Calculated properties

According to r²SCAN+rVV10, molybdenum (100) surface, bare before adsorption, with 7.6 × 10¹⁴ Cl atoms/cm² adsorbed (cell area 0.79 nm²) (remark: from a provisional projection; r2SCAN+rVV10's magnetism here may be an artefact) has a mean Cl-Mo ICOHP (added Cl bonded to 2 Mo) of -2.60 eV and a mean Cl-Mo bond order ICOBI (added Cl bonded to 2 Mo) of 0.39.

According to PBEsol on r²SCAN geometries, slip by 1/2[1-10] on (111) in GaP [F-43m] (in the shuffle set) (remark: not checked against measurements) has a unstable stacking fault energy (also relaxed sideways) of 1263 mJ/m².

According to r²SCAN, a self-supporting film (orientation (001), thickness 1.17 nm) of moly disilicide [#139] (9-atomic-layer slab, Si-terminated on both sides, unrelaxed spacing of 1.29 Å to the subsurface Mo layer) (remark: not checked against measurements) has an excess energy over the bulk crystal (0 K) of 0.350 eV/atom and an excess energy per nominal surface area (0 K) of 2.46 J/m².

At the RPBE//rev-vdW-DF2 level, the reaction HCN* → CN* + H* on Si-terminated ZrSi2(021) (axes c < a < b) (remark: not checked against measurements) shows a reaction energy (each species adsorbed separately) of -0.32 eV.

At the r²SCAN level, the complex formed by a Hf vacancy and a H interstitial in hafnium(IV) oxide [#29] (minimum-energy configuration at every charge state) (remark: not checked against measurements) shows a transition level above valence band (-1/-3) of 0.82 eV, a pressure coefficient of the transition level's height above the valence band (-1/-3) of 8 meV/GPa and a pressure coefficient of the transition level's depth below the conduction band (-1/-3) of 3 meV/GPa.

According to PBEsol + Boltzmann transport with a constant mean free path, Mg₃In [#194] (at the r2SCAN equilibrium geometry) (remark: not checked against measurements) has a transverse orbital magnetoresistance Δρ/ρ (averaged over three axes, with field times mean free path at 100 T nm) of 5.1 %, a transverse orbital magnetoresistance Δρ/ρ (averaged over three axes, with field times mean free path at 1000 T nm) of 85 %, a longitudinal orbital magnetoresistance Δρ/ρ (averaged over three axes, with field times mean free path at 100 T nm) of 2.7 % and a longitudinal orbital magnetoresistance Δρ/ρ (averaged over three axes, with field times mean free path at 1000 T nm) of 33 %.

At the ωB97M-V/SMD//B3LYP-D4 level, hydrolytic cleavage of the silicon–carbon bond in Si(CH₂SiH₃)₂(OH)-CH₂SiH₃ (a molecular model for SiC or SiCO) by H₃O⁺ in aqueous acid (1 M etchant, +3 explicit H2O, dissociative route) (remark: this method missed its lab check; no saddle was found, so a constrained structure stands in for it; in ωB97M-V/SMD it lies below a neighboring minimum, so is no barrier from that side; probably too high, as the hydronium must stay beside the bond) shows a Gibbs energy of the fourth transition state relative to the separated reactants (Si-O forms and H transfer, 25 °C) of 110.7 kJ/mol.

At the PBEsol level, rutile-type TiO₂ with 2 substitutional Y on the Ti sublattice and 1 vacancy on the O sublattice per 8-formula-unit cell (most stable of the arrangements considered, (001) epilayer, 0% equibiaxial strain, symmetry Imm2, ideal rutile lattice directions (a ≤ b), one domain at 0 K, strain held constant) (remark: the same calculation in r2SCAN+rVV10 missed its lab check; undoped rutile TiO2 comes out much too soft) shows a permittivity between fields of ±1 MV/cm (normal to the film) of 45.4, a polarization induced by 1 MV/cm (normal to the film) of 3.93 μC/cm² and an energy density stored at 1 MV/cm (normal to the film) of 1.96 J/cm³.

According to ωB97M-V//r²SCAN+rVV10, the etch step (*O)3Si(OH) + H2O(g) + H2O(g) → (*O)2Si(OH)2 + *OH + H2O(g) (H2O breaking the Si-O back bond, with a second H2O as the proton's relay) on amorphous SiO2 with 4.1 OH per nm² (at a site where one Si atom starts bonded to O at 1.59, O at 1.61, O at 1.64, O at 1.65 Å, 1.45 nm² cell) (remark: r2SCAN+rVV10 missed its lab check on barriers; a higher saddle may lie on the way; one patch of a glass that a learned potential made; one site of one small amorphous model; the surface is metastable, as it has a lower form) has an activation barrier (from the adsorbed state) of 1.40 eV, a transition-state energy (relative to the separated reactants) of 0.13 eV and a reverse barrier (from the adsorbed products) of 1.78 eV.

According to rev-vdW-DF2, subsurface F interstitial in Al(111) (2.0 F atoms/nm², lowest-energy site within 2.15 Å below the surface) has a largest displacement of a host atom of 0.60 Å and a strain energy of the host lattice of 0.60 eV.

According to r²SCAN+rVV10//rev-vdW-DF2, the dissociation of adsorbed SiHF into adsorbed SiH and F on Rh(211) (remark: not checked against measurements; the slab's lower magnetic state isn't used) has a reaction energy (each species adsorbed separately) of 0.19 eV.

At the PBEsol level, a H interstitial in bromellite (beryllium monoxide) (charge state +1) (remark: its small supercell probably lowers the symmetry) shows a distance from H to O (the nearest O) of 0.98 Å, a distance from H to Be (the nearest Be) of 1.76 Å, a distance from H to O (the 2nd nearest O) of 2.12 Å, a distance from H to Be (the 2nd to 3rd nearest Be) of 2.13 Å, a distance from H to O (the 3rd to 4th nearest O) of 2.14 Å and a distance from H to Be (the 4th nearest Be) of 2.14 Å.

At the PBE0-D3(BJ)//ωB97X-D3(BJ) level, the IrO⁻ + F dissociation channel of electron attachment to an isolated IrOF molecule (remark: not checked against measurements) shows a thermochemical threshold energy at 0 K of 3.03 eV.

According to HSE06, La migration by the vacancy mechanism in bixbyite In2O3 [Ia-3] (path: the lowest for long-range travel, on In's site, paired with a vacancy of In, charge -3) (remark: a rival form or path lies close; not checked against measurements) has a migration volume (positive if pressure raises the barrier) of 4.1 Å³, a slope of the migration barrier with tensile biaxial strain in the (001) plane (minimum over orientations) of -158 meV/%, a slope of the migration barrier with tensile biaxial strain in the (001) plane (maximum over orientations) of 61 meV/%, a slope of the migration barrier with tensile strain under uniaxial stress along [110] (minimum over orientations) of -82 meV/% and a slope of the migration barrier with tensile strain under uniaxial stress along [110] (maximum over orientations) of 58 meV/%.

According to ωB97X-D3(BJ), the transition state of the gas-phase reaction Si(CH3)3(NHSi(CH3)3) + Si(NH2)4 → Si(CH3)3(NHSi(NH2)3) + Si(CH3)3(NH2) (singlet path; second reactant: a molecular model of an amino group; surface modeled: silicon nitride) has a Si-N distance (breaking bond) of 1.87 Å, a Si-N Mayer bond order (breaking bond) of 0.79, a H-N distance (breaking bond) of 1.56 Å, a H-N Mayer bond order (breaking bond) of 0.20, a Si-N distance (forming bond) of 2.30 Å and a Si-N Mayer bond order (forming bond) of 0.45.

According to transition-state theory on rev-vdW-DF2//r²SCAN+rVV10, the reaction C4H12NOSi* + H2O → C4H13NOSi + OH* at a full inhibitor layer of bis(dimethylamino)dimethylsilane (bound by SiMe2(NMe2)2 + H* → SiC4H12N* + C2H7N; 2.0 per nm²) on non-crystalline TiO₂ with 4.1 surface OH groups per square nanometer (A = 1.46 nm², P = 10 Pa) (remark: r2SCAN+rVV10 missed its lab check on layers' densities and losses; one patch of a glass that a learned potential made) has a Arrhenius activation energy of desorption of the gaseous product (250 °C) of 1.21 eV and a log10 of the rate constant of desorption of the gaseous product in s⁻¹ (250 °C) of 8.9.